{"formula": "Ni3Pt3CoMn", "sg": "P-4m2", "case": "(001)-plane biaxial strain: -2.25%", "xc": "GGA-PBEsol", "average DOS within approximately ±0.2 eV of the Fermi level [states/eV per atom]": 1.333, "max. atomic spin moment m_s [μ_B]": 2.975}
{"formula": "WP2", "sg": "I4/mmm", "case": "in the unit cell of WAs2", "xc": "LDA", "average DOS within approximately ±0.2 eV of the Fermi level [states/eV per atom]": 0.668, "average electron speed at the Fermi level [10⁵ m/s]": 5.357}
{"formula": "Ga3N2Sb", "sg": "P3m1", "case": "(0001)-plane biaxial strain: +2.25%", "xc": "r²SCAN+rVV10", "remark": "doubtful: the k-mesh, or the interpolation on it, may be too coarse", "average DOS within approximately ±0.2 eV of the Fermi level [states/eV per atom]": 0.175}
{"formula": "PtSi", "sg": "Pmmn", "case": "under 8 GPa", "xc": "GGA-PBE", "average DOS within approximately ±0.2 eV of the Fermi level [states/eV per atom]": 0.126}